First-principles data

beta-Si3N4 (P63/m), germanium on the nitrogen site, nitrogen site having 3 silicon neighbours, mean distance 1.74 Å, excess of spin-up over spin-down worth 1 μB at charge 0 and 0 μB at charge -1, charge 0 relaxed to a metastable form by HISS (remark: one charge is never the lowest (negative U); it has rearranged away from the named sites; one vibration describes it poorly; such barriers missed their lab check, and real ones can be far lower) → Marcus activation energy for electron capture by the defect in charge state 0 0.96 eV, Marcus barrier for hole capture in charge state -1 0.69 eV
hexagonal La2O3 (P-3m1), vacant lanthanum site, M_tot = 1 μ_B at q = 0, M_tot = 0 μ_B at q = -1, metastable state at q = -1 by DD-r2SCAN (remark: the same atoms are lower as another defect; such values missed their lab check) → vertical emission energy for radiative electron capture at charge state 0 2.89 eV